DFT results

At the r2SCAN level, CsCdPdF₆ (Imma) shows a mean Bader effective charge Q_B of Cs of 0.95 e, a mean Bader effective charge Q_B of Cd of 1.52 e, a mean Bader effective charge Q_B of Pd of 1.60 e and a mean Bader effective charge Q_B of F of -0.68 e.
According to HSE06, RbAgH₂ (I4̄2d) has a theoretical band-gap energy of 3.37 eV.
At the r2SCAN+rVV10 level, Pd₂InTe₃ (P3̄m1) shows an indium electric field gradient (V_zz) of -3.30 ×10²¹ V/m², an electric field gradient asymmetry η at the indium nucleus of 0.00, a modulus of the indium nuclear quadrupole coupling e²Qq/h of 61.6 MHz, a highest-frequency In NQR line of 10.3 MHz, a tellurium electric field gradient (V_zz) of -6.88 ×10²¹ V/m² and an electric field gradient asymmetry η at the tellurium nucleus of 0.18.
According to r2SCAN, SrNiIrCu (R3m) has a bare Drude plasma energy of 3.15 eV, a minimum principal-axis bare plasma energy ħω_p,min of 1.75 eV, an energy of the lowest-lying plasmon of 7.19 eV, a solar absorptance at zero transmittance of 49 %, a luminous transmittance of a 10 nm thick film of 24 % and a bandwidth of hyperbolic dispersion of 0.00 eV.
According to r2SCAN, TaPt9Al2 (P4/mmm) has an interband ε_2 at 3 eV of 22 and an interband ε_2 at 5 eV of 7.5.
At the r2SCAN+U level, BaIn₂CrF₈ (P1̄) shows a modulus of the indium nuclear quadrupole coupling e²Qq/h of 443 MHz, a highest-frequency In NQR line of 73.4 MHz, a chromium electric field gradient (V_zz) of -2.07 ×10²¹ V/m², an electric field gradient asymmetry η at the chromium nucleus of 0.51, a modulus of the chromium nuclear quadrupole coupling e²Qq/h of 7.50 MHz and a highest-frequency Cr NQR line of 3.91 MHz.
According to r2SCAN, Zr₂FeRu₅B₂ (P4/mbm) has a maximum spin moment within an atomic sphere of 3.12 μ_B, a mean spin splitting ⟨ΔE_s⟩ of the filled bands (topmost 1 eV) of 0.015 eV, a mean spin-splitting energy over the first 1 eV of the unoccupied bands of 0.023 eV, a maximal spin polarization P of the charge current of 0.0 % and an energy of the lowest competing magnetic order relative to the lowest altermagnetic order of 19 meV per magnetic atom.
According to r2SCAN+rVV10, C₂₀H₁₈O (P1̄) has a hole effective mass along a direction 7° from [101̄] of 4.5 m_e, a hole effective mass along a direction 16° from [101] of 7.1 m_e and a hole effective mass at 6° from the normal to the ac plane of 27 m_e.
According to r2SCAN, HfZrSn₄ (Amm2) has a plasma frequency of 3.25 eV, a square root of the mean-square Fermi velocity of 5.66 ×10⁵ m/s, a ρ_0λ product of 28.3 ×10⁻¹⁶ Ω m², a minimum plasma frequency of 2.11 eV, a Drude plasma energy (maximum over directions) of 3.76 eV and a product of resistivity and electron mean free path along the most favourable axis of 21.9 ×10⁻¹⁶ Ω m².
According to r2SCAN, EuMgF₄ (Cmcm) has a ΔE_hull of 54 meV/atom, an E_coh of 5.14 eV per atom and a density of 5.20 g/cm³. Experimentally, EuMgF4 (Cmcm) has a density of 5.21 g/cm³ (X-ray density, X-ray powder diffraction).
According to HSE06, KAmGeS₄ (P2₁) has a theoretical E_g^dir of 2.02 eV.
At the r2SCAN level, FeRh5Zn2B2 (P4/mbm) shows a formation energy from the elements of -0.37 eV per atom.
According to r2SCAN, Sr₂LaNi₉ (R3̄m) has a strontium 4d density of states at the Fermi energy per eV per strontium atom of 0.21, a lanthanum 5d density of states at the Fermi energy per eV per lanthanum atom of 0.27, a lanthanum 4f density of states at the Fermi energy per eV per lanthanum atom of 0.043 and a nickel 3d density of states at the Fermi energy per eV per nickel atom of 0.61.
According to r2SCAN, Sc₃Pd₂In₃ (P6̄2m) has a bulk resistivity times mean free path along the axis where the product is largest of 25.0 ×10⁻¹⁶ Ω m².
At the HSE06 level, LaTiTeO6 (P312) shows a theoretical E_g^dir of 0.98 eV.
According to HSE06, LaNbRh₂Sb₂ (Pmn2₁) has a theoretical band-gap energy of 1.02 eV.